Calculated properties

DFT (r2SCAN) gives Cl solute diffusion along the fcc-Ir Σ7 (321)/[-111] symmetric tilt GB (remark: this method missed its lab check) an E_seg relative to the most stable bulk Ir site (negative = bound) of -2.06 eV.